DFT results

BiTaSe4 (Cm)
functional: DFT (LDA)
remark: doubtful: it includes the strain energy of another functional's geometry
energy of formation: -0.36 eV/atom

AlB$_3$N$_4$ (Imm2, no. 44), under 1 GPa
functional: GFN1-xTB (tight binding)
remark: doubtful: it relaxed to a cell whose proportions differ from the given one's by over 8%
mean electron mass: 1.32 m_e

RbYCr$_2$O$_6$ (P4/mmm, no. 123), -3.6% strain applied along the [100] axis
functional: RPBE
remark: doubtful: it includes the strain energy of another functional's geometry
energy relative to the unstrained cell: 13.24 meV/atom

Zr$_3$VCN$_3$ (Amm2, no. 38)
functional: SCAN
density of states within about 0.2 eV of the Fermi level: 0.269 states/eV per atom
spin polarisation near the Fermi level: 1.17 %
largest spin moment on one atom: 1.629 μB

CaSrTi$_2$O$_6$ (P4mm, no. 99), +1.5% (001) biaxial strain
functional: DFT-PBE
remark: doubtful
hole mass (harmonic mean over directions): 1.422 m_e

C14 WFe$_2$
functional: EAM (force field)
volume: 12.8 Å³/atom

Ni$_4$GeSi$_3$ (Amm2, no. 38)
functional: DFT-r2SCAN
lattice constant a: 3.207 Å
lattice constant b: 6.266 Å
lattice constant c: 9.375 Å
density: 6.905 g/cm³
mean distance to the nearest neighbour: 2.327 Å
shortest distance from Ni to its first shell of neighbours: 2.317 Å

AuCuV$_2$Se$_4$ (P$\bar{6}$m2, no. 187), under 5 GPa
functional: DFT-PBE
density of states within about 0.2 eV of the Fermi level: 0.437 states/eV per atom

TaNbP$_2$ (P$\bar{6}$m2, no. 187)
functional: DFT-PBE
remark: doubtful: it includes the strain energy of another functional's geometry
energy of formation: -1.00 eV/atom

HfWCN (P3m1, no. 156)
functional: PET-OMat-S (machine-learned potential)
shear modulus (Hill average): 194.2 GPa
Young's modulus (Hill average): 479.0 GPa
elastic constant C11: 579.0 GPa
elastic constant C12: 153.7 GPa
elastic constant C13: 131.9 GPa
elastic constant C33: 708.3 GPa

Mg$_2$CuGeO$_4$ (Cm, no. 8), +1.5% strain applied along the [001] axis
functional: rev-vdW-DF2
volume: 10.5 Å³/atom

Ge3Si3N8 (R3)
functional: PBE+D3
mean electron mass: 0.36 m_e

Rb$_2$MnTe$_2$ (Ibam, no. 72), -2.25% (001) biaxial strain
functional: DFT-PBE
calculated band gap: 1.01 eV

TiSi$_2$O$_6$ (C2, no. 5), +2% strain applied along the [010] axis
functional: rigid-ion Morse (force field)
energy relative to the unstrained cell: 0.963 meV/atom
uniaxial stress, positive in tension: 1.081 GPa

Hf$_2$Ti$_2$S$_4$TeSe$_3$, 2D sheet
functional: DFT-PBEsol
calculated band gap: 0.00 eV

PtNi$_3$Al$_4$ (Pm, no. 6), +3% strain applied along the [010] axis
functional: DFT-PBEsol
density of states within about 0.2 eV of the Fermi level: 0.372 states/eV per atom
energy relative to the unstrained cell: 7.303 meV/atom
uniaxial stress, positive in tension: 5.939 GPa